Simulation summary

Q: What does r²SCAN+U give for cubic CeLiRb2I6 (Fm-3m)?
A: The volume is 44.7 Å³/atom.